With HSE06 ΔSCF, we obtain for an O atom (bonded to 3 Al at 1.76 to 1.85 Å; 6.7 Å into the amorphous Al2O3 from the interface) in a stack of Al$_{2}$O$_{3}$ film on the Si(001) substrate (remark: atoms' shifts narrowly missed their lab check; one small model of the interface) an O 1s binding energy shift relative to the average inside the amorphous Al$_{2}$O$_{3}$ of 0.17 eV.

Calculations on an O atom (of a hydroxyl; neighbours Ga at 1.85 Å (which has 4 O), In at 2.36 Å (4 O), In at 2.44 Å (5 O); H at 0.984 Å; 0.98 Å from the defect) at interstitial H (charge -1; as a hydroxyl; nearest metals Ga at 2.4 Å, In at 2.7 Å, In at 2.8 Å, Zn at 3.0 Å and In at 3.0 Å) in a-In–Ga–Zn–O with cation ratio In:Ga:Zn = 1:1:2 with LAK ΔSCF on r2SCAN geometries (remark: a learned potential made the glass; it may ionize in a larger cell; metals trap two of the electrons, and in HSE06 such forms are almost never as stable as charge +1; includes a lasting rearrangement of the glass; without the cell's charged background, about 0.2 eV higher per unit of positive charge) yield a XPS chemical shift ΔE$_{b}$ of the O 1s level relative to its mean in the defect-free film of 1.05 eV.

Calculations on an O atom (neighbours Ga at 1.85 Å (which has 4 O), Ga at 1.93 Å (5 O), Zn at 2.12 Å (4 O), In at 2.25 Å (6 O); 3.6 Å from the defect) at an O vacancy (charge 0; the missing O was bonded to 2 In and 1 Ga; nearest metals In at 1.7 Å, In at 1.8 Å, Ga at 2.2 Å, Ga at 2.9 Å and In at 3.4 Å) in underdense amorphous InGaZnO$_{4}$ of density 5.24 g/cm³ with LAK ΔSCF on r2SCAN geometries (remark: not checked against measurements; a learned potential made the glass) yield a XPS chemical shift ΔE$_{b}$ of the O 1s level relative to its mean in the defect-free film of -0.05 eV.

With HSE06 ΔSCF on r2SCAN geometries, we obtain for an O atom (of a hydroxyl; neighbours Zn at 1.98 Å (which has 5 O), Zn at 1.99 Å (4 O); H at 0.973 Å; 0.97 Å from the defect) at interstitial H (charge -1; as a hydroxyl; nearest metals Zn at 2.2 Å, Zn at 2.4 Å, Zn at 2.4 Å, Ga at 2.6 Å and In at 2.9 Å) in a-In–Ga–Zn–O with cation ratio In:Ga:Zn = 1:1:4 (remark: a learned potential made the glass; it may ionize in a larger cell; metals trap two of the electrons, and in HSE06 such forms are almost never as stable as charge +1; without the cell's charged background, about 0.2 eV higher per unit of positive charge) a XPS chemical shift ΔE$_{b}$ of the O 1s level relative to its mean in the defect-free film of 0.91 eV.

Calculations on an O atom (bonded to 3 Hf at 2.00 to 2.65 Å; 3.8 Å from the defect's centre; 4.2 Å into the amorphous HfO2 from the interface) at a regular Hf atom (as a self-trapping site) (charge -2; 2.0 Å into the amorphous HfO2 from the interface) in a stack of amorphous HfO2 on amorphous SiO2 with HSE06 ΔSCF (remark: atoms' shifts narrowly missed their lab check; one small model of the interface; includes a wider rearrangement of the stack) yield an O 1s core-level shift relative to the same atom in the defect-free structure of -0.75 eV.

With LAK ΔSCF on r2SCAN geometries, we obtain for an O atom (neighbours Zn at 2.02 Å (which has 4 O), Zn at 2.04 Å (4 O), In at 2.13 Å (5 O), In at 2.57 Å (6 O), In at 2.62 Å (5 O); 1.77 Å from the defect) at an O vacancy (charge +2; the missing O was bonded to 3 In and 1 Zn; nearest metals In at 2.0 Å, In at 2.2 Å, In at 2.6 Å, Zn at 2.8 Å and Zn at 2.9 Å) in amorphous oxide of In and Zn in the atomic ratio 1:3 (remark: not checked against measurements; a learned potential made the glass; includes a lasting rearrangement of the glass; without the cell's charged background, about 0.2 eV higher per unit of positive charge) a XPS chemical shift ΔE$_{b}$ of the O 1s level relative to its mean in the defect-free film of -0.04 eV.

With HSE06 ΔSCF, we obtain for an O atom (bonded to 2 Si at 1.63 to 1.64 Å with an angle of 142°; 3.2 Å from the defect's centre; 1.7 Å into the amorphous SiO2 from the interface) at a Si dangling bond (backed by three Si, a model of the Pb1 centre) (charge 0; spin moment 1 μB; 0.6 Å into the Si from the interface) in a stack of nitrided SiO2 on Si(001) (remark: atoms' shifts narrowly missed their lab check; one small model of the interface; the mean of any spin-split line) a ΔBE(O 1s) vs. the interior mean of defect-free amorphous SiO$_{2}$ of -0.54 eV.

Calculations on a nearest-neighbor Zn$_{Al}$–Va$_{O}$ pair in corundum (aluminium oxide) (charge -1, atom: O with 3 Al at 1.81 to 1.91 Å and 1 Zn at 2.06 Å, 2.1 Å from the defect) with r2SCAN ΔSCF (remark: such values missed their lab check) yield an O 1s core-electron binding energy shift (ΔCEBE) relative to the pristine lattice of -1.02 eV, an initial-state contribution to the O 1s core-level shift relative to the perfect crystal of -0.81 eV and a final-state term of the O 1s CLS (referenced to the defect-free bulk) of -0.21 eV.

With HSE06 ΔSCF on r2SCAN geometries, we obtain for an O atom (of a hydroxyl; neighbours Zn at 2.10 Å (which has 4 O), In at 2.17 Å (5 O), In at 2.27 Å (5 O); H at 1.012 Å; 1.01 Å from the defect) at an O vacancy holding two H (charge +2; as one H on metal and a hydroxyl; the missing O was bonded to 3 In and 1 Zn; nearest metals Zn at 1.9 Å, In at 2.1 Å, In at 2.2 Å, In at 2.4 Å and In at 3.6 Å) in a-In–Ga–Zn–O with cation ratio In:Ga:Zn = 4:1:1 (remark: a learned potential made the glass; without the cell's charged background, about 0.2 eV higher per unit of positive charge) a XPS chemical shift ΔE$_{b}$ of the O 1s level relative to its mean in the defect-free film of 1.29 eV.

With r2SCAN ΔSCF, we obtain for an O atom (neighbours Ga at 2.00 Å (which has 3 O), Ga at 2.04 Å (5 O), Ga at 2.05 Å (4 O), In at 2.21 Å (5 O); 2.58 Å from the defect) at an O vacancy holding one H (charge +1; as H on metal; the missing O was bonded to 3 Ga; nearest metals Ga at 2.0 Å, Ga at 2.2 Å, Ga at 2.7 Å, Ga at 3.0 Å and Ga at 3.3 Å) in amorphous oxide of In and Ga in the atomic ratio 1:5 (remark: not checked against measurements; a learned potential made the glass; includes a lasting rearrangement of the glass; without the cell's charged background, about 0.2 eV higher per unit of positive charge) a XPS chemical shift ΔE$_{b}$ of the O 1s level relative to its mean in the defect-free film of 0.51 eV.

With HSE06 ΔSCF on r2SCAN geometries, we obtain for an O atom (of a hydroxyl; neighbours Ga at 1.89 Å (which has 3 O), Ga at 1.95 Å (4 O); H at 0.988 Å; 0.99 Å from the defect) at an O vacancy holding two H (charge +2; as one H on metal and a hydroxyl; the missing O was bonded to 1 Ga and 3 Zn; nearest metals Ga at 1.7 Å, Zn at 2.0 Å, Zn at 2.1 Å, Zn at 2.4 Å and Ga at 3.3 Å) in a-In–Ga–Zn–O with cation ratio In:Ga:Zn = 1:3:6 (remark: a learned potential made the glass; includes a lasting rearrangement of the glass; without the cell's charged background, about 0.2 eV higher per unit of positive charge) a XPS chemical shift ΔE$_{b}$ of the O 1s level relative to its mean in the defect-free film of 1.96 eV.

With PBEsol ΔSCF on HSE06 geometries, we obtain for an O atom (bonded to 2 Si at 1.63 to 1.64 Å with an angle of 158°; 2.6 Å from the defect's centre; 0.1 Å into the Si from the Si/SiO2 interface at the channel's upper face) at interstitial H (charge 0; spin moment 1 μB; 0.2 Å into the Si from the Si/SiO2 interface at the channel's upper face) in a stack of HfO2/SiO2 on Si(001) (remark: atoms' shifts narrowly missed their lab check; one small model of the interface; the mean of any spin-split line) an O 1s core-level shift relative to the same atom in the defect-free structure of 0.12 eV.